According to r2SCAN, LiIrO3 (No. 12) has a max. atomic moment of 0.75 μB and a magnetization of 0.00 T.

At the r2SCAN+rVV10 level, cubic potassium hexafluorosilicate (No. 225) shows a net magnetization of 0.0 μB per atom.